| crystal | method | nearest Mg neighbor distance in the transition-state geometry of the most favorable hop [angstrom] | Δz from the clean surface's topmost atom, at the saddle point of the hop with the lowest activation energy [angstrom] | abs(μ_spin) on the adatom (Hirshfeld, easiest-hop saddle) [μB] |
|---|---|---|---|---|
| single Nb atom adsorbed on Mg(0001) | r2SCAN+rVV10 | 2.74 | 1.96 | 3.81 |